TiW2O7 (P2_1, no. 4)
functional: r²SCAN+U+rVV10
maximum on-site magnetic moment: 0.93 μ_B
magnetic polarization J: 0.00 T
energy gain of the FM state over the most stable alternative spin configuration: -3 meV per magnetic atom